Crystal; Symmetry; Case; Functional; Remark; Intrinsic resistivity at 300 K [μΩ·cm]; experiment
PtAg5; P-6m2; -; DFT-r2SCAN; -; 2.8; -
Ta2NbC2; C2/c, No. 15; -; DFT-PBEsol; -; 16.1; -
AgCu4Sn; F-43m; -; DFT-PBEsol; -; 11.0; -
CaScSb; P4/nmm, No. 129; -; DFT-PBEsol; doubtful; 82.7; -
Au2Ag2SnSb; R3m, No. 160; -; DFT-r2SCAN; -; 27.7; -
Ba2InSi3; Cm, No. 8; -; DFT-PBEsol; -; 47.7; -
BaMgPt2In; I-4m2, No. 119; lattice parameters set to BaMgPt2Al values; DFT-r2SCAN; -; 15.6; -
ZnPtSn; F-43m, No. 216; lattice parameters set to MgPtSn values; DFT-r2SCAN; -; 10.0; -
La2AlSi2; Immm; -; DFT-r2SCAN; -; 57.7; -
WRh2; Cmcm, No. 63; -; DFT-r2SCAN; -; 22.5; -
PtPd; I41/amd, No. 141; -; DFT-PBEsol; -; 12.6; -
Ti3W2Ru; P4/mmm; -; DFT-r2SCAN; -; 26.4; -
CuZn2Al; I-4m2, No. 119; -; DFT-r2SCAN; -; 6.0; -
Hf2CSn; R-3m, No. 166; -; DFT-r2SCAN; -; 22.5; -
IrNiGe; P4/nmm, No. 129; -; DFT-r2SCAN; -; 68.4; -
ZrRu4Si3; P4/mmm, No. 123; -; DFT-PBEsol; -; 29.2; -
Mg7In; Fm-3m, No. 225; -; DFT-r2SCAN; -; 5.6; -
CoGe2; Fm-3m; -; DFT-PBEsol; -; 17.5; CoGe2 (phase not stated): resistivity = 35 μΩ cm
Nb3VSi2C2; P3m1, No. 156; -; DFT-PBEsol; -; 22.4; -
Sr2Cu3Al; Cm, No. 8; -; DFT-PBEsol; -; 47.3; -
Hf2RuPd; Fm-3m; -; DFT-r2SCAN; doubtful: two programs disagree under PBEsol; 24.9; -
BaCa; Fd-3m, No. 227; lattice parameters set to BaSr values; DFT-r2SCAN; doubtful: two programs disagree under PBEsol; 58.9; -
HfZrVN3; P-6m2, No. 187; -; DFT-PBEsol; -; 78.5; -
LuTiSi; P4/nmm, No. 129; -; DFT-PBEsol; -; 48.4; -
Ta3Ru; Pm-3n, No. 223; -; DFT-r2SCAN; -; 22.9; -
Si2GeSn; Cm; -; DFT-PBEsol; -; 13.3; -
ZrCu2Al; P63/mmc; -; DFT-PBEsol; -; 25.5; -
Hf3ZrN; Pm-3m; -; DFT-PBEsol; -; 24.5; -
Mg2Ti2Au2AgZn; P-4m2, No. 115; -; DFT-PBEsol; -; 26.6; -
Pd4GeSi; P4mm, No. 99; lattice parameters set to Ni4GeSi values; DFT-r2SCAN; -; 11.8; -
TiZr2Zn3; P4/mmm, No. 123; -; DFT-r2SCAN; doubtful; 31.2; -
rutile-type RuO2; -; +3.38% [100]/[001] shear strain; DFT-PBEsol; -; 39.5; unstrained RuO2 (P42/mnm): resistivity = 50 μΩ cm (approximate value)